DFT results

At the r2SCAN level, cubic Rh2O3 in Ia-3 shows a bulk modulus B of 234 GPa.
At the r²SCAN+rVV10 level, hexagonal CuCd3 in P63/mmc shows a bulk modulus B of 85 GPa.
According to r²SCAN+U, tetragonal YNi2Ge2 in I4/mmm has a bulk modulus B of 129 GPa.
At the r²SCAN+U level, monoclinic Ca4V2O9 in P21/m shows a bulk modulus B of 64 GPa.